First-principles data

ScInGa2O6 (Cm), neutral Ga vacancy (4-fold site), 30-atom cell by PBEsol → total magnetic moment per cell 3 Bohr magnetons, largest single-site spin moment (m_max) 0.682 Bohr magnetons